Simulation summary

[optB86b-vdW on r2SCAN geometries] cubic Ni3Si (Pm-3m, no. 221), point defect Zn_{Ni} (remark: not checked against measurements): solution energy (against bulk Zn and bulk Ni) = 0.36 eV
[r²SCAN] an extra Zr atom in amorphous W4N, relaxed from the largest voids, mean over sites (remark: not checked against measurements; a learned potential made the glass; the glass settled further at some sites): solution energy (against bulk Zr) = 0.17 eV
[r2SCAN+rVV10 on r2SCAN geometries] W interstitial in a-Si3N4, charge 0, mean over cells' lowest sites (remark: not checked against measurements; a learned potential made the glass; the guest binds to a flaw of the glass in some cells; the glass settled further in some cells): solution energy (against bulk W) = 3.17 eV, solution energy (against a free W atom) = -5.18 eV
[optB86b-vdW on r2SCAN geometries] CoSi2 (Fm-3m), V on Co's site (remark: not checked against measurements): solution energy (against bulk V and bulk Co) = 2.28 eV
[r2SCAN on r2SCAN+rVV10 geometries] amorphous LaAlO3, one H2 molecule, at one cell's lowest site, centred 2.44 Å from the nearest atom of the undisturbed glass, closest contact H to O 2.28 Å (remark: not checked against measurements; a learned potential made the glass; a structure isn't fully relaxed): solution energy (from the free gas, negative if bound) = 0.10 eV
[PBEsol on r2SCAN geometries] Y interstitial in a-Ru50Ti50, relaxed from the largest voids, mean over sites (remark: not checked against measurements; a learned potential made the glass; the glass settled further at some sites): solution energy (against bulk Y) = 0.20 eV, solution energy at the easiest hop's saddle (against bulk Y) = 1.87 eV
[r2SCAN+rVV10 on rescaled r2SCAN geometries] hexagonal TaB2 (P6/mmm, no. 191), one O atom captured by the B monovacancy, O next to 1 B, including the vacancy's formation, O taken from O2 gas, removed B referred to the pure element (remark: not checked against measurements; the real crystal is probably full of vacancies, unlike this ideal one): solution energy (without zero-point energy) = 0.28 eV, solution energy (with zero-point energy from r2SCAN) = 0.33 eV
[optB86b-vdW on r2SCAN geometries] orthorhombic RhSi (Pnma, no. 62), point defect Mo_{Rh}, rich limits set by the pure elements or spontaneous vacancies, ignoring other compounds (remark: not checked against measurements): solution energy (Rh-rich, Mo from bulk Mo) = 1.87 eV, solution energy (Si-rich, Mo from bulk Mo) = 0.30 eV
[r²SCAN] WC (P-6m2), K on W's site, rich limits set by the pure elements or spontaneous vacancies, ignoring other compounds (remark: not checked against measurements; may not be converged with the cell's size): solution energy (W-rich, K from bulk K) = 11.17 eV, solution energy (C-rich, K from bulk K) = 10.70 eV
[PBEsol on r2SCAN geometries] Mo3Al (Pm-3n), Ag on Al's site, rich limits set by the pure elements or spontaneous vacancies, ignoring other compounds (remark: not checked against measurements): solution energy (Mo-rich, Ag from bulk Ag) = 1.37 eV, solution energy (Al-rich, Ag from bulk Ag) = 2.32 eV
[PBEsol on r2SCAN geometries] interstitial Fe in organosilicate glass (SiCOH) with CH2 making up a quarter of the inter-silicon bridges, charge -1, Fermi level at mid-gap, mean over cells' lowest sites (remark: not checked against measurements; the glass is a bond-switching model): solution energy (against bulk Fe) = 5.25 eV, solution energy (against a free Fe atom) = -0.41 eV
[RPBE on r2SCAN geometries] RuTi (Pm-3m), Si on Ti's site (remark: not checked against measurements): solution energy (against bulk Si and bulk Ti) = -0.16 eV